compound & space group & functional & remark & result \\
\hline
LiRhCa$_2$N & P4/mmm, No. 123 & SG4 & - & average volume per atom 19.0 A^3/atom \\
Na2CuBi & Cmcm & r²SCAN & without LO-TO splitting & highest optical phonon frequency at Γ 223 cm-1 \\
Pb2ZnSn3Se6 & C2/m & MACE-MPA-0 (machine-learned potential) & - & ΔE$_f$ -0.46 eV per atom \\
Cd$_3$LiRbO$_4$ & Cm, No. 8 & PBEsol & - & arithmetic mean of the Voigt and Reuss shear moduli 26.31 GPa; polycrystalline Young's modulus (Hill) 70.54 GPa; VRH Poisson's ratio 0.341; longitudinal sound velocity v$_l$ (polycrystalline) 4.274 km s⁻¹; transverse wave speed c$_T$ in a polycrystalline solid 2.102 km s⁻¹ \\